Calculated properties

## 4H-SiC (P63mc) with In on 2.08% of the C sites (1.0×10²¹ cm⁻³), periodic array of neutral dopants, site beside 4 Si (hexagonal), at the undoped r2SCAN lattice, site symmetry 3m, no spin-orbit coupling
HSE06 on r2SCAN geometries results
remark: not checked against measurements; another form is close in energy, and other methods may prefer it
calculated mean energy of the lowest minority-spin In p level in the gap (above the valence band edge): 1.40 eV
calculated bottom of the lowest minority-spin In p level in the gap (above the valence band edge): 1.36 eV
calculated top of the lowest minority-spin In p level in the gap (above the valence band edge): 1.41 eV
filling of the lowest minority-spin In p level in the gap: 100 %
share on In of the lowest minority-spin In p level in the gap: 31 %